Calculated properties

Compound & Case & Method & Remark & Result \\
\hline
Si2H6(ads) → SiH3SiH2(ads) + H(ads) on Si-terminated IrSi(011) (axes b < a < c) & - & r2SCAN+rVV10//rev-vdW-DF2 & the same calculation in rev-vdW-DF2 missed its lab check; it probably has a faster way to split & forward activation barrier from the adsorbed reactant 0.14 eV; saddle-point energy with respect to the gaseous reactant -0.39 eV \\
CH2C(O)CHC(C)O* + O* → CHC(O)CHC(C)O* + OH* on Mo(111) & - & r2SCAN+rVV10//rev-vdW-DF2 & the same calculation in rev-vdW-DF2 missed its lab check & ΔE‡ from the separately adsorbed reactants 1.45 eV \\
gaseous Ru(C4H6)⁺ & cation of: (butadiene)ruthenium & ωB97M-V//ωB97X-D3(BJ) & - & 2S+1 (ground state) 2 \\
near-interface Si dangling bond with three Si neighbours in Al:HfO2/SiO2/Si(001) & 0.7 Å beneath the top (001) surface of Si in contact with SiO2, interface 1 & r²SCAN & one site in one model; shallow levels aren't counted & q(EF = E_VBM), Si 0.00 e; stable charge q with the Fermi energy at the bottom of the Si conduction band -1 e \\
NH2-functionalized (101) face of α-cristobalite SiO2 (4.9 groups/nm²) & gain peak (mostly the free N-H stretch of weakly hydrogen-bonded NH2 bonded to Hf and Si) in the infrared difference spectrum (after less before, reacting groups only, field normal to the surface, 20 cm-1 line width) of the step N-H* + Hf(NEtMe)4 → N-Hf(NEtMe)3* + HNEtMe, A_cell = 1.6 nm² & r2SCAN+rVV10 & not checked against measurements; one of several forms of this termination; the product may have lower forms & ΔIIR gained per cell (equal-height single line) 21 km/mol \\
(2×1)-reconstructed Ge(100) surface with each dimer capped by one OH and one H and all OH on the same side of the row & band of the bend of GeH bonded to three Ge (2 modes per cell) at the reacting site after the step O-H* + MoO2Cl2 → O-MoO2Cl* + HCl, A_cell = 1.3 nm² & PBEsol & not checked against measurements; the product may have lower forms & IR intensity per cell with the field normal to the surface 0.1 km/mol \\
InGaZnO4 (amorphous, quench rate = 270 K/ps) & O atom (bonded to 1 In, 1 Ga and 2 Zn; 3.76 Å from the defect) at interstitial H (charge +1; as a hydroxyl; nearest metals Zn at 2.3 Å, In at 2.6 Å, Ga at 2.6 Å, Zn at 2.7 Å and In at 3.0 Å) & r²SCAN & not checked against measurements; a learned potential made the glass; without the cell's charged background, about 0.2 eV higher per unit of positive charge; with the core hole its sign may differ & initial-state ΔBE(O 1s) vs. the O mean in the defect-free film -0.04 eV; O 1s BE shift (initial state only, same atom, defective minus pristine) 0.03 eV \\
aqueous cleavage of the B-O bond of [B(OH)F2-OSiH3]⁻ (a cluster model of borosilicate glass) by H3PO4 & 3 additional explicit water molecules, 1 M etchant, dissociative pathway & r2SCAN-D4/SMD//B3LYP-D4 & this method missed its lab check; no saddle was found, so a constrained structure stands in for it & free energy of the second transition state (formation of the B–O bond) relative to the isolated reactants at 25 °C 48.2 kJ mol⁻¹ \\